DFT results

r²SCAN+rVV10 gives an isolated slab with 6 metal-atom layers built from bulk P42/nmc ZrO2 in the (101) orientation (1 substitutional Si on Zr sites per 91 Å² cell, first cation layer, no adsorbates, 1×2 in-plane supercell, hkl relative to a 3.6 Å × 3.6 Å × 5.2 Å cell) (remark: not checked against measurements) a solution energy (taking up α-cristobalite and giving off monoclinic ZrO2) of 0.582 eV per Si and a change on doping in the vacuum-level step (face near the dopants minus far face) of 0.44 eV.
PBEsol gives the [1-210] step (for a miscut toward (10-10)) on the (10-11) surface of Co [P6_3/mmc] (6-fold coordinated Co atom (cutoff 2.92 Å) on the unreconstructed (30-32) vicinal surface, monolayer-high steps, 12.5 Å wide terraces with closely spaced top two planes, edge termination second lowest in PBEsol energy, with 6-fold coordinated Co as its least coordinated atom) an outward displacement from the bulk site (normal to the vicinal surface) of -0.12 Å, a mean change in its bond lengths from the bulk of -2.7 %, a centre of its occupied d states (relative to the Fermi level) of -2.02 eV and an atomic magnetic moment of 1.87 μB.
RPBE predicts that Pb diffusion along the Rh(111)/Al-terminated α-Al2O3(0001) coincidence interface (3:1 coincidence cell, rotation angle 30°, Al2O3 strained by -2.2% and -2.2%) (remark: the same calculation in r2SCAN missed its lab check; an idealized interface; the cell's two interfaces act on each other across the thin layer) has a migration barrier of the pair of substitutional Pb and a vacancy on Rh sites (along [-101]) of 1.80 eV and a migration barrier of the pair of substitutional Pb and a vacancy on Rh sites (along [1-21]) of 1.80 eV.
r²SCAN+rVV10//rev-vdW-DF2 predicts that the elementary step SiCl4* → SiCl3* + Cl* on the Cl-precovered (9.0 per nm²) Si-terminated CoSi2(111) surface (A = 1.12 nm²) (remark: the same calculation in rev-vdW-DF2 missed its lab check on clean surfaces' barriers; the surface itself rearranges; the barrier may be too high, as the path starts above the reactants' lowest state; the saddle has no imaginary mode on a rigid slab; the layer rearranges into a higher form than its reference, and a lower one may exist; may include a further rebuilding of the surface; the saddle is mainly another motion than the bond's breaking) has an activation barrier from the adsorbed reactant of 4.04 eV.
RPBE predicts that P-for-Ru substitution at the CSL interface of RuAl(110) and TiN(111) (N-terminated) (A = 1.64 nm² per solute, coincidence lattice of 13:21 surface meshes, azimuthal rotation 11.3°, TiN strained by 1.7% and -1.2%) (remark: the same calculation in r2SCAN missed its lab check; an idealized interface, with no sites tried inside the TiN) has a Rice-Wang change in the work of separation per solute atom (negative if embrittling) (solute on the RuAl fracture surface) of -0.63 eV.
DD-RSH-CAM predicts that Sr incorporated on the Ga sublattice in luzonite-type Ga3AlAs4 (ordered alloy) (remark: a lower state may be missing; this method missed its lab check on levels) has a zero phonon line (electron capture at charge 0) of 1.38 eV, a relaxation energy (electron capture at charge 0) of 0.10 eV, a mean phonon energy (electron capture at charge 0) of 30 meV, a lower bound on the Huang Rhys factor (electron capture at charge 0) of 3.5, a classical barrier to nonradiative capture (electron capture at charge 0) of 3.89 eV and an emission peak if radiative (electron capture at charge 0) of 1.27 eV.
transition-state theory on PBEsol gives a single Mn adatom on Pt(111) under 1.5% of biaxial tension (remark: not checked against measurements; only a scale, as the barrier is under 3 kT) a rate per path of hopping in the easiest direction (400 °C) of 1.8e+11 s⁻¹.
PBEsol predicts that ZrO2:N,H in the polar Pca21 orthorhombic phase, 1.56% N and 1.56% H anion-site substitution (0 GPa, relaxed Zr32O62NH supercell, single domain, 1-axis on the long axis, 3-axis on the polarization vector as defined from cubic fluorite) (remark: not checked against measurements) has a piezoelectric constant e33 of -1.37 C/m², a piezoelectric constant e31 of -1.43 C/m², a piezoelectric constant e32 of -1.72 C/m², a piezoelectric constant e15 of -0.24 C/m² and a piezoelectric constant e24 of 0.72 C/m².
DD-PBE0 on HSE06 geometries predicts that Ni incorporated on the Sn sublattice in tetragonal rutile SnO2 (charge -2, spin 1, about D2h symmetry, nucleus: Ni with 6 O at 2.08 to 2.09 Å, part of the defect and with the most spin) (remark: transition-metal guests' couplings missed their lab check; much of the isotropic part may be the PAW potential's error; the orbital term is left out, and may be large) has an isotropic ⁶¹Ni hyperfine coupling a of 73.2 MHz.
PBE0-D3(BJ)/SMD//B3LYP-D4 predicts that the aqueous cleavage of the Ge-N bond of GeF3-NH2 (a cluster model of the oxidised surface of a nitride of Ge) by acid hydrolysis with H3O⁺ (3 further explicit waters, etchant at 1 mol/L, associative path) (remark: this method missed its lab check) has a Gibbs energy barrier at 25 °C (largest rise from the reactants or any minimum reached first) of 98.9 kJ/mol and a log10 of the Eyring rate per bond in s⁻¹ (25 °C, 1 mol/L of etchant) of -4.5.
PBEsol on HSE06 geometries predicts that La incorporated on the Zr sublattice adjacent to an interstitial H atom in m-ZrO2 (charge -1, spin 1/2, about C1 symmetry, nucleus: O with 3 Zr at 2.13 to 2.21 Å and 1 La at 2.43 Å, 2.2 Å from the atom with the most spin) (remark: this charge is never the stable one) has an isotropic ¹⁷O hyperfine coupling a of -0.36 MHz, an axial ¹⁷O hyperfine coupling b (A∥ = a + 2b) of -3.35 MHz, a quadrupole coupling eQVzz/h of ¹⁷O of 0.94 MHz and a net spin on the atom (in its Voronoi cell) of 0.044 electrons.
r²SCAN gives Hf0.5Zr0.5O2 in the orthorhombic Pbcn structure with 6.25% Sr and 12.5% Nb substitution on the cation sublattice (fully relaxed Hf13Zr13Nb4Sr2O64 supercell, one special quasi-random structure) (remark: not checked against measurements) a shortest edge of the pseudocubic cell of 4.981 Å, a middle edge of the pseudocubic cell of 5.219 Å and a longest edge of the pseudocubic cell of 5.675 Å.